[r²SCAN] Nd2Nb3Si4 (No. 14), face: (1 0 0), rich: Nd: γ_(100) (most stable termination, Nd-rich limit) = 1.39 J m⁻²